We ran r2SCAN on HSE06 geometries on C on O's site next to Zn on Al's site in alpha-Al2O3 (R-3c) (charge 0, spin 1/2, about C1 symmetry, nucleus: O with 3 Al at 1.82 to 2.03 Å and 1 Zn at 2.11 Å, 2.55 Å from the atom with the most spin) (remark: this charge is never the stable one; in a test radical the isotropic part was over 25% off the all-electron value) and found that its ¹⁷O isotropic hyperfine coupling constant is -38.5 MHz and its ¹⁷O dipolar hyperfine coupling T (A∥ = a_iso + 2T) is -11.8 MHz.

We ran DD-PBE0 on HSE06 geometries on a Ga–Sn defect pair (Ga_{Si}–Sn_{Si}) in alpha-quartz SiO2 (charge 0, spin 1/2, about C1 symmetry, nucleus: O with 1 Ga at 1.98 Å and 1 Sn at 2.00 Å, with the most spin) and found that its ¹⁷O isotropic hyperfine coupling constant is -56.3 MHz, its ¹⁷O dipolar hyperfine coupling T (A∥ = a_iso + 2T) is -138 MHz, its e²qQ/h for ¹⁷O is -14.6 MHz and its net unpaired spin inside the atomic Voronoi polyhedron is 0.962 electrons.

When an Al–Al defect pair (Al_{Sn}–Al_{Sn}) in rutile SnO2 (charge 0, spin 1, about C1 symmetry, nucleus: O with 1 Al at 2.11 Å and 2 Sn at 2.23 to 2.26 Å, 2.78 Å from the atom with the most spin) is calculated with DD-PBE0 on HSE06 geometries, the ¹⁷O isotropic hyperfine coupling constant is -27.0 MHz, the ¹⁷O dipolar hyperfine coupling T (A∥ = a_iso + 2T) is -64.7 MHz, the e²qQ/h for ¹⁷O is -13.1 MHz and the net unpaired spin inside the atomic Voronoi polyhedron is 0.898 electrons.

We ran PBEsol on HSE06 geometries on a S–Sn defect pair (S_{O}–Sn_{Hf}) in monoclinic HfO2 (No. 14) (charge -1, spin 1/2, on the O site with 3 Hf at a mean 2.08 Å, about C1 symmetry, nucleus: O with 2 Hf at 2.01 to 2.09 Å and 1 Sn at 2.04 Å, 2.04 Å from the atom with the most spin) (remark: this charge is never the stable one) and found that its ¹⁷O isotropic hyperfine coupling constant is -39.1 MHz, its ¹⁷O dipolar hyperfine coupling T (A∥ = a_iso + 2T) is -5.93 MHz, its e²qQ/h for ¹⁷O is -1.96 MHz and its net unpaired spin inside the atomic Voronoi polyhedron is 0.042 electrons.

We ran r2SCAN on HSE06 geometries on Ta on the Hf site (Ta_{Hf}) in HfZrO4 (No. 7) (polar orthorhombic phase, Hf and Zr in alternate (001) planes, charge -2, spin 1/2, about C1 symmetry, nucleus: O with 2 Zr at 2.03 to 2.12 Å and 1 Ta at 2.06 Å, 2.06 Å from the atom with the most spin) (remark: this charge is never the stable one; in a test radical the isotropic part was over 25% off the all-electron value) and found that its ¹⁷O isotropic hyperfine coupling constant is -5.52 MHz and its ¹⁷O dipolar hyperfine coupling T (A∥ = a_iso + 2T) is -5.23 MHz.

We ran HSE06 on a F–Si defect pair (F_{O}–Si_{Ge}) in α-quartz GeO2 (charge 0, spin 1/2, about C1 symmetry, nucleus: O with 2 Ge at 1.74 to 1.75 Å, 3.37 Å from the atom with the most spin) (remark: this charge is never the stable one) and found that its ¹⁷O isotropic hyperfine coupling constant is -8.47 MHz, its ¹⁷O dipolar hyperfine coupling T (A∥ = a_iso + 2T) is -0.67 MHz, its e²qQ/h for ¹⁷O is -7.68 MHz, its EFG asymmetry parameter η is 0.60, its net unpaired spin inside the atomic Voronoi polyhedron is 0.010 electrons and its integrated s spin density inside the atomic PAW sphere is 0.001 electrons.

We ran HSE06 on Y on the Zr site (Y_{Zr}) in m-ZrO2 (charge 0, spin 1/2, about C1 symmetry, nucleus: O with 3 Zr at 2.06 to 2.18 Å, 2.68 Å from the atom with the most spin) (remark: a lower, rearranged state exists) and found that its ¹⁷O isotropic hyperfine coupling constant is -9.88 MHz, its ¹⁷O dipolar hyperfine coupling T (A∥ = a_iso + 2T) is -10.5 MHz, its net unpaired spin inside the atomic Voronoi polyhedron is 0.061 electrons, its integrated s spin density inside the atomic PAW sphere is 0.002 electrons and its spin-up minus spin-down p occupation in the atom's PAW sphere is 0.055 electrons.

We ran PBEsol on HSE06 geometries on a F–H defect pair (F_{O}–H_{i}) in C-type Y2O3 (charge -1, spin 1/2, about C1 symmetry, nucleus: O with 4 Y at 2.22 to 2.30 Å, 4.05 Å from the atom with the most spin) and found that its ¹⁷O isotropic hyperfine coupling constant is -12.6 MHz, its ¹⁷O dipolar hyperfine coupling T (A∥ = a_iso + 2T) is -2.94 MHz and its net unpaired spin inside the atomic Voronoi polyhedron is 0.058 electrons.